crystal; symmetry; case; method; result
Mg4FeRh6P6; Im-3m; (111) face; RPBE; "E_ads(O) from RPBE 0.13 eV; E_ads of CO (RPBE) -1.65 eV; difference in adsorption energy (O minus CO) calculated with the RPBE functional 1.78 eV"
NiPd6Bi4Te4; P3m1; (0001) face; RPBE; "E_ads(O) from RPBE 1.61 eV; E_ads of OH (RPBE) 0.96 eV; difference in adsorption energy (O minus OH) calculated with the RPBE functional 0.65 eV"
LaPd6Sn; P4/mmm; (114) face; RPBE; "E_ads(O) from RPBE 0.31 eV; E_ads of CO (RPBE) -1.38 eV; difference in adsorption energy (O minus CO) calculated with the RPBE functional 1.69 eV"
C1b MnRhSb; -; (110) face; RPBE; "E_ads(O) from RPBE 0.26 eV; E_ads of CO (RPBE) -1.43 eV; difference in adsorption energy (O minus CO) calculated with the RPBE functional 1.69 eV"
MnAuHg; P4mm; (001) face; RPBE; E_ads(O) from RPBE 1.59 eV
Pt5SnBi; I4/mmm; (001) face; RPBE; "E_ads(O) from RPBE 1.79 eV; E_ads of OH (RPBE) 0.75 eV; difference in adsorption energy (O minus OH) calculated with the RPBE functional 1.05 eV"
Pt6Ag9F2; P-31m; (0001) face; RPBE; "E_ads(O) from RPBE 3.87 eV; E_ads of OOH (RPBE) 4.65 eV; difference in adsorption energy (O minus OOH) calculated with the RPBE functional -0.78 eV"
Ta5Ni13Pd2; I4/m; (001) face; RPBE; E_ads(O) from RPBE -1.49 eV
L12 HfAl3; -; (111) face; RPBE; E_ads(O) from RPBE -1.43 eV
hexagonal UPt3; -; (0001) face; RPBE; "E_ads(O) from RPBE -0.89 eV; E_ads of CO (RPBE) -0.72 eV; difference in adsorption energy (O minus CO) calculated with the RPBE functional -0.17 eV"